First-principles data

a shorted capacitor of wurtzite AlN (0001) between Au(111) electrodes, 8 cation planes thick, fcc Au strained to fit the film, abrupt single-domain model; PBEsol with a finer k-mesh on r2SCAN+rVV10 geometries (remark: the same calculation in r2SCAN+rVV10 missed its lab check; the electrode is strained by up to 6.6%; includes any change in the interface's bonding); electron barrier change ΔΦn upon polarization switching (away from the electrode minus toward it) 1.07 eV
TiC/Al0.67Sc0.33N/TiC stack in short circuit ((0001)-oriented wurtzite film, C-terminated (111) electrodes), 8 cation planes across the film, ordered cation sublattice with zigzag chains of the minority species, film's in-plane lattice imposed on NaCl-type TiC, no domain walls; TASK on r2SCAN+rVV10 geometries (remark: the same calculation in r2SCAN+rVV10 missed its lab check; the electrode is strained by up to 7.1%; an electrode reconstructed; an interface reacted; a band edge is near the Fermi level in r2SCAN+rVV10, so carriers may spill into the film; includes any change in the interface's bonding); electron barrier change ΔΦn upon polarization switching (away from the electrode minus toward it) 1.69 eV
short-circuited thin-film capacitor of (001)-oriented P4mm PbZr0.5Ti0.5O3 contacted by the VO2 planes of two SrVO3(001) electrodes, 17 cation planes thick, ending in PbO, ordered alloy, cubic perovskite SrVO3 strained to fit the film, abrupt single-domain model; PBEsol on r2SCAN+rVV10 geometries (remark: the same calculation in r2SCAN+rVV10 missed its lab check; sensitive to spin; a band edge is near the Fermi level in r2SCAN+rVV10, so carriers may spill into the film; includes any change in the interface's bonding); electron barrier change ΔΦn upon polarization switching (away from the electrode minus toward it) 1.08 eV
a shorted capacitor of polar (Pca21) HfO2 (001) between Pt(111) electrodes, 8 cation planes thick, fcc Pt strained to fit the film, abrupt single-domain model, polarization counted from cubic fluorite; RPBE on r2SCAN+rVV10 geometries (remark: the same calculation in r2SCAN+rVV10 missed its lab check; the electrode is strained by up to 6.2%; an electrode reconstructed; includes any change in the interface's bonding); electron barrier change ΔΦn upon polarization switching (away from the electrode minus toward it) -0.24 eV
Pt(001)/P4mm-PbTiO3(001)/Pt(001) junction in short circuit, 25 cation planes thick, ending in PbO, fcc Pt strained to fit the film, abrupt single-domain model; TASK on r2SCAN+rVV10 geometries (remark: the same calculation in r2SCAN+rVV10 missed its lab check; includes any change in the interface's bonding); electron barrier change ΔΦn upon polarization switching (away from the electrode minus toward it) 0.45 eV
(001)-oriented ferroelectric BaTiO3 film (P4mm) sandwiched between short-circuited TiC(001) electrodes, 16 cation planes thick, ending in TiO2 below and BaO above, rock-salt TiC strained to fit the film, abrupt single-domain model, at the bottom electrode; PBEsol with a finer k-mesh on r2SCAN+rVV10 geometries (remark: the same calculation in r2SCAN+rVV10 missed its lab check; the electrode is strained by up to 8.2%; a band edge may be pinned at the Fermi level; sensitive to the k-mesh; carriers spilled into the film in r2SCAN+rVV10, so barriers and fields reflect a pinned band edge, not the interface; includes any change in the interface's bonding); electron barrier change ΔΦn upon polarization switching (away from the electrode minus toward it) 0.82 eV
polar Pca2_1 Hf0.5Zr0.5O2(001) slab between the Ti faces of two TiN(111) electrodes shorted together, 8 cation planes thick, ordered alloy, rock-salt TiN strained to fit the film, abrupt single-domain model, polarization counted from cubic fluorite, with 1/2 F added for each outermost cation at its top interface, at the top electrode; PBEsol on r2SCAN+rVV10 geometries (remark: the same calculation in r2SCAN+rVV10 missed its lab check; sensitive to spin; includes any change in the interface's bonding); electron barrier change ΔΦn upon polarization switching (away from the electrode minus toward it) -0.17 eV
Al(111)/w-Al0.67Sc0.33N(0001)/Al(111) capacitor in short circuit, 8 cation planes thick, ordered alloy with zigzag chains of the rarer cation, fcc Al strained to fit the film, abrupt single-domain model, with 1/3 H added for each outermost cation at its top interface, at the top electrode; r2SCAN+rVV10 (remark: this method missed its lab check; an electrode reconstructed; includes any change in the interface's bonding); electron barrier change ΔΦn upon polarization switching (away from the electrode minus toward it) 0.10 eV; change in electron Schottky barrier height on polarization reversal, scaled to a thick film (P away from minus toward the electrode) 0.10 eV; effective screening length λ_eff 0.004 angstrom